First-principles data

Task: estimate the r2SCAN+D3(BJ) result for C6H8N2Te2 (P21/c, No. 14) (at 4.5 GPa).
Answer: density of states within about 0.4 eV of the Fermi level 0.088 states/eV per atom

Task: estimate the GGA-PBEsol result for Ni5AgIn9 (P31m) (+1% biaxial strain in the (0001) plane).
Answer: density of states within about 0.4 eV of the Fermi level 0.318 states/eV per atom and mean in-plane stress, positive in tension 1.894 GPa

Q: What does WC give for Li2Se2SbPS2 (Pm, No. 6) (on the lattice of Li2Se2AsPS2)?
A: The density of states within about 0.4 eV of the Fermi level is 0.065 states/eV per atom.

Task: estimate the r²SCAN result for LaMn2Si2N (Cmmm, No. 65).
Answer: density of states within about 0.4 eV of the Fermi level 0.453 states/eV per atom and largest spin moment on one atom 2.664 μB

Task: estimate the r²SCAN result for In2BiS4 (Imma, No. 74) (+4.5% uniaxial strain along [010], other dimensions held) (remark: doubtful: the average over energy may be far from the value at the Fermi level itself, and can even change the other way).
Answer: density of states within about 0.4 eV of the Fermi level 0.254 states/eV per atom

Task: estimate the rev-vdW-DF2 result for Mo3PtS7Te (Pm, No. 6) (+1.2% uniaxial strain along [100]).
Answer: density of states within about 0.4 eV of the Fermi level 0.173 states/eV per atom, energy relative to the unstrained cell 1.201 meV/atom and uniaxial stress, positive in tension 1.673 GPa

Task: estimate the r2SCAN+D3(BJ) result for Ti4SeS3Te4 (Cm, No. 8) (on the lattice of Hf4SeS3Te4).
Answer: density of states within about 0.4 eV of the Fermi level 0.367 states/eV per atom

Q: What does v2-sregTM give for Ti4RuFe3 (I4/mmm, No. 139) (at 4 GPa) (remark: doubtful: the average over energy may be far from the value at the Fermi level itself, and can even change the other way)?
A: The density of states within about 0.4 eV of the Fermi level is 0.341 states/eV per atom.

Q: What does rMS-RPBEl give for Mo12Al3Ir (Fm-3, No. 202)?
A: The density of states within about 0.4 eV of the Fermi level is 0.700 states/eV per atom.

Task: estimate the BEEF-vdW result for FePt6Au (I4/mmm, No. 139).
Answer: density of states within about 0.4 eV of the Fermi level 1.109 states/eV per atom and largest spin moment on one atom 3.222 μB

Q: What does HSEsol give for V6AlSn (P3, No. 143)?
A: The density of states within about 0.4 eV of the Fermi level is 0.825 states/eV per atom.

Q: What does HSE06 give for InGa2NAs2 (P3m1, No. 156)?
A: The density of states within about 0.4 eV of the Fermi level is 0.083 states/eV per atom.